manganese(II) fluorosulfate (MnS2O6F2) (space group P-3, no. 147), 2D sheet, 1-layer by HISS → electron affinity 1.3 eV
sodium indium oxide Na5InO4 (space group Pmmn, no. 59), (010)-oriented surface, 11.4 Å thick by PBEsol → electron affinity 2.2 eV